Computed values

Formula, Symmetry, Method, Cell length a [Å], Lattice constant b [Å], Unit-cell parameter c [Å], Crystallographic density Dx [g/cm³], Average nearest-neighbor distance [Å], avg. distance from Zn to its 4 NNs [Å], experiment
ZnGeAs2, C2, r2SCAN, 5.630, 5.628, 5.687, 5.305, 2.435, 2.425, "ZnGeAs2 (I-42d): density 5.26 g/cm³ (298 K, pycnometry)"